Computed values

Within r2SCAN with HSE06 band edges, Ta replacing Al in InAl3As4 in P-43m (alloy with ordered site occupancies, growth conditions best suited to forming the defect, μ_Ta − μ_Ta(elemental) = -0.93 eV, μ_Al − μ_Al(elemental) = -0.91 eV) (remark: not checked against measurements) is found to have a formation energy (charge +2, Fermi level at VBM) of 1.12 eV, a formation energy (charge +1, Fermi level at VBM) of 1.61 eV, a formation energy (charge 0, Fermi level at VBM) of 2.67 eV, a formation energy (charge -1, Fermi level at VBM) of 4.87 eV and a defect formation energy with EF halfway between the VBM and CBM of 2.67 eV.

Within r2SCAN with HSE06 band edges, Si replacing Ga in GaAl3P4 in P-43m (alloy with ordered site occupancies, growth conditions best suited to forming the defect, μ_Si − μ_Si(elemental) = -0.25 eV, μ_Ga − μ_Ga(elemental) = -0.94 eV) (remark: not checked against measurements) is found to have a formation energy (charge +1, Fermi level at VBM) of -1.18 eV, a formation energy (charge -1, Fermi level at VBM) of 3.83 eV and a defect formation energy with EF halfway between the VBM and CBM of -0.03 eV.

Cu in an interstitial position in Al2SbAs in P-4m2 (ordered alloy, under the most favorable growth conditions for the defect, Δμ_Cu = -0.11 eV relative to the elemental phase) was studied in r2SCAN+rVV10 with HSE06 band edges + a hydrogenic model with r2SCAN's band mass (remark: a lower state may be missing; not checked against measurements), where its formation energy (charge 0, Fermi level at VBM) equals 1.93 eV.

Ni replacing Zr in zirconia (ZrO2) in P4_2/nmc (dopant-favourable growth limit, (Δμ_Ni, Δμ_Zr) = (-1.31, -8.96) eV with respect to the elements) was studied in r2SCAN with HSE06 band edges (remark: not checked against measurements), where its formation energy (charge +1, Fermi level at VBM) equals 1.39 eV.